First-principles data

ωB97M-V//PBE0-D3(BJ) gives gaseous [FeCl2]2 (remark: spin-contaminated; a ground state's spin is unsure) a ground-state spin multiplicity of 1. RPBE at r²SCAN's lattice predicts that P on O's site in α-Al2O3 (R-3c) (charge -1, C2 symmetry, atom: the defect's P, with 4 Al as neighbours) has a highest local vibrational mode (LVM) frequency with only this atom allowed to move of 642 1/cm. DFT-HSE06 predicts that a substitutional Hg dopant (Hg_Ge) in α-Ge (N↑ − N↓ equivalent to 1 μB at q = -1 and 0 μB at q = -2) (remark: the carrier changes its orbital on the way; from an extrapolated curve; such barriers missed their lab check, and real ones can be far lower) has a classical activation energy for hole capture at charge -2, from the CC diagram of 0.51 eV. r²SCAN on r²SCAN+rVV10 geometries gives a surface Ru atom (bonded to 9 Ru, and to C and Si of the adsorbate; 0.1 Å above the adsorbate-free surface's top heavy atom) beside the adsorbed product of the step SiMe3* → SiMe2* + Me* (earlier: SiMe3(NMe2) dissociates at its bond to NMe2) on adsorbate-free Ru(0001) (0.99 nm⁻² coverage) (remark: the product may have lower forms) an initial-state Bader charge of Ru (no core hole) of 0.04 e and a q_Bader(Ru) with the core hole (hole charge included) of -0.23 e. DD-PBE0 on HSE06 geometries gives Ti on Ga's site in wurtzite GaN (P63mc) (charge 0, spin 1/2, about Cs symmetry, nucleus: Ti with 4 N at 1.99 to 2.04 Å, part of the defect and with the most spin) (remark: transition-metal guests' couplings missed their lab check; much of the isotropic part may be the PAW potential's error; the orbital term is left out, and may be large) an isotropic HFCC of titanium-47 of 33.9 MHz. r²SCAN ΔSCF on r²SCAN+rVV10 geometries predicts that a Cl atom (bonded to Ta, and to Ti of the surface; one of 4 alike) of intact adsorbed TaCl5 on bare C54-TiSi2(001) (coverage 0.64 per nm²) (remark: not checked against measurements; the thin slab distorts; the surface is metastable, as it has a lower form; at best metastable, as a reacted form is lower) has a chemical shift ΔEb of the Cl 2p3/2 photoelectron line against TaCl5 vapour (Cl on Ta, 2.32 Å from its non-hydrogen neighbour) once the substrate's work function before adsorption is added of -3.17 eV, an initial-state part of the Cl 2p3/2 shift (relative to Cl bonded to Ta in gaseous TaCl5, 2.32 Å from its heavy neighbour, after adding the adsorbate-free surface's work function) of -0.87 eV and a final-state (screening) part of the Cl 2p3/2 shift (relative to Cl bonded to Ta in gaseous TaCl5, 2.32 Å from its heavy neighbour, after adding the adsorbate-free surface's work function) of -2.30 eV. B2GP-PLYP-D3(BJ)//ωB97X-D3(BJ) predicts that dissociative electron attachment to gas-phase LaO(OH) producing LaO⁻ and OH (remark: not checked against measurements) has a thermodynamic threshold (T = 0 K) of 3.73 eV. HSE06-D3(BJ)//r²SCAN+rVV10 predicts that the reaction Zr* + 4 F* + 2 SiI4(g) → Zr vacancy + ZrF2I2(g) + 2 SiFI3(g) at a top Zr atom (originally bonded to 6 F) on β-ZrF4(100) (1.54 nm² cell) (remark: r2SCAN+rVV10 missed its lab check on which materials etch) has a net reaction energy per atom removed of 2.80 eV. DFT-r2SCAN predicts that an O atom (bonded to 2 In and 2 Zn; 2.78 Å from the defect) at an O vacancy (charge 0; the missing O was bonded to 4 In; nearest metals In at 1.5 Å, In at 2.1 Å, In at 2.2 Å, In at 2.6 Å and Zn at 3.7 Å) in In-Ga-Zn oxide (amorphous, 5:1:6 metal atomic ratio) (remark: such values missed their lab check; a learned potential made the glass) has a C_Q (e²qQ/h) of ¹⁷O of 2.12 MHz and an asymmetry parameter η of the electric field gradient tensor of 0.56. harmonic transition-state theory on rev-vdW-DF2 predicts that the reaction COOH* → CO* + OH* on Al/Ni-terminated NiAl(110) (remark: this method missed its lab check on barriers) has a log₁₀ of the forward rate constant kf (s⁻¹) at 200 °C of 8.0, a log₁₀ of the forward rate constant kf (s⁻¹) at 300 °C of 8.9, a log₁₀ of the forward rate constant kf (s⁻¹) at 400 °C of 9.5 and a log10(k_rev/s⁻¹) at 300 °C, per site at unit coverages of 1.6. PW6B95-D3(BJ)//ωB97X-D3(BJ) predicts that the pre-reaction complex of the gas-phase insertion MoCl5 + SiF2 → Mo(SiClF2)Cl4 (doublet state) (remark: not checked against measurements) has an enthalpy change from the free reactants at 298 K of -31.2 kJ mol⁻¹. PBE0-D3(BJ)/SMD//B3LYP-D4 gives the reaction of the OH⁻ anion with YCl2(H2O)–OY(OH)2(H2O) (model compound for Y2O3) that cleaves the Y–O linkage in water (explicit solvation by 3 extra waters, 1 molar etchant, hydrolytic mechanism) (remark: this method missed its lab check; rough, as its top isn't a saddle; the metal has fewer neighbors than in many solids, so may react far more easily than its film; the metal may hold too few waters; ωB97M-V's barriers on metals are below measured ones; forms with a further bridge, which can be much lower, were left out) an overall free-energy barrier ΔG‡ (25 °C, largest climb from the reactants or any earlier minimum) of 41.8 kJ mol⁻¹ and a common logarithm of the transition-state theory (TST) rate per bond per second in 1 molar etchant at 25 °C of 5.5. r²SCAN (VASP) predicts that substitutional S on the P sublattice at an anti-phase boundary on (110) in GaP (No. 216) (with an in-plane translation away from the ideal structure, q = +1) (remark: not checked against measurements) has a ΔE_seg (site adjacent to the fault plane, nearest position, negative = segregation favored) of 0.569 eV and a segregation energy at the lowest-energy site near the fault (negative = bound) of -0.057 eV. r²SCAN on r²SCAN+rVV10 geometries predicts that a C atom (in C13H17HfO4; bonded to 3 C and Hf) of the adsorbed product of the step O-Hf(MeCp)2(OMe)* + O3 → O-Hf(MeCp)(OMe)(MeCpO3)* (earlier: Hf(MeCp)2Me(OMe) binds at O-H and loses Me as CH4) on hydroxylated α-cristobalite SiO2(101) (single silanols, 4.9 OH/nm²) (0.61 nm⁻² coverage) (remark: the product may have lower forms) has an initial-state Bader charge of C (no core hole) of -0.14 e, a q_Bader(C) with the core hole (hole charge included) of -1.25 e and a Bader electron gain ΔN of the adsorbate in response to core ionization (overestimates the transferred charge) of 0.11. DFT-r2SCAN predicts that a Zn atom (bonded to 5 O; to 4 O without the defect; 2.57 Å from the defect) at interstitial H (charge -1; as a hydroxyl; nearest metals Ga at 2.5 Å, Ga at 2.6 Å, Zn at 2.6 Å, In at 2.7 Å and Ga at 2.8 Å) in amorphous InGaZnO4 (cooled at 270 K/ps) (remark: not checked against measurements; a learned potential made the glass; it may ionize in a larger cell; metals trap two of the electrons, and in HSE06 such forms are almost never as stable as charge +1; includes a lasting rearrangement of the glass; without the cell's charged background, about 0.2 eV higher per unit of positive charge; with the core hole its sign may differ) has an initial-state ΔBE(Zn 1s) vs. the Zn mean in the defect-free film of 0.34 eV and a defect-induced initial-state shift in the Zn 1s binding energy of the same atom of 0.23 eV. DD-PBE0 on HSE06 geometries predicts that a vacancy of N in wurtzite AlN (P63mc) (charge -2, spin 1/2, about Cs symmetry, nucleus: N with 4 Al at 1.87 to 2.02 Å, 2.02 Å from the atom with the most spin, mean of 2 alike) has an a_iso(¹⁴N) of 13.5 MHz, a ¹⁴N dipolar HFCC A_dip (A∥ = A_iso + 2A_dip) of 1.14 MHz and a site spin magnetisation (Voronoi-cell integration) of 0.027 electrons.